* ReIrAl4 (Cmmm): DFT (r2SCAN) magnetization M 0.00 μ_B/atom
* Au4PCl (P-3): r2SCAN+rVV10 magnetization M 0.00 μ_B/atom
* Ti4Mn4Al (R-3): DFT (r2SCAN) (remark: the magnetic order is undecided) magnetization M 0.63 μ_B/atom
* Tl4Ag2Hg5Te8 (P-1): DFT (PBEsol) magnetization M 0.00 μ_B/atom